DFT results

Task: estimate the DFT (PBEsol) result for a neutral Al-on-Mg antisite in MgGa2Al2 (I4/mmm) (45-atom cell) (remark: doubtful).
Answer: near-Fermi-level density of states (DOS, window half-width ≈ 0.4 eV) 0.308 states/eV per atom

Task: estimate the SCAN+rVV10 result for NbSeS (Cm, No. 8).
Answer: near-Fermi-level density of states (DOS, window half-width ≈ 0.4 eV) 0.712 states/eV per atom

Task: estimate the HSE12 result for the (100) surface of LaYBC2 (I4mm) (9.4 Å film) (remark: doubtful: it includes the strain energy of another functional's geometry).
Answer: surface formation energy 1.51 J/m2

Q: What does BEEF-vdW give for an Ir atom occupying a Co lattice site in CoPO4 (Pnma, No. 62) (1 in every 8 substituted) (remark: not the ground state)?
A: The M_tot per cell is 26 μ_B and the largest atomic spin magnetic moment is 2.931 μ_B.

Q: What does DFT (PBEsol) give for a thin film exposing the (110) face of Zr5In3 (~8 Å thick ({101} of the parent tetragonal lattice), outermost In replaced by Sn)?
A: The mean nearest-neighbor separation is 3.011 Å, the out-of-plane distance between the outermost atoms is 5.327 Å and the nearest-neighbor distance between a substituted site and the rest of the film is 3.050 Å.

Task: estimate the DFT (PBEsol) result for a Mn atom occupying a vanadium lattice site in Ta2VMoC2 (P3m1, No. 156) (1 in every 4 substituted) (remark: doubtful: the average over energy may be far from the value at the Fermi level itself, and can even change the other way).
Answer: near-Fermi-level density of states (DOS, window half-width ≈ 0.4 eV) 0.467 states/eV per atom

Task: estimate the DFT (PBEsol) result for a neutral O interstitial in SnSi5C6 (Pmm2) (48-atom cell, from the pure elements).
Answer: energy of formation -0.10 eV

Task: estimate the DFT (PBEsol) result for PtCo3Ge4 (Pm).
Answer: near-Fermi-level density of states (DOS, window half-width ≈ 0.4 eV) 0.615 states/eV per atom

Task: estimate the r2SCAN+rVV10 result for the Co2P2O7 (110) surface (C2/m, No. 12) (5.0 Å slab).
Answer: calculated energy band gap 1.43 eV

Task: estimate the HSE12 result for the CsSrSbBr6 (11-20) surface (P312, No. 149) (3.8 Å slab) (remark: doubtful: the cells may differ in a second way, such as a distortion that only some of them made, so their differences needn't come from the stated change).
Answer: electron affinity (EA) 3.78 eV

Task: estimate the rev-vdW-DF2 result for TeOSe (P2_1/m, No. 11) (remark: doubtful: it relaxed to a cell whose proportions differ from the given one's by over 8%).
Answer: mean atomic volume 20.0 Å3/atom

Q: What does SevenNet-l3i5 (machine-learned potential) give for CdZn2SSe2 (Cm, No. 8)?
A: The B0 is 56 GPa.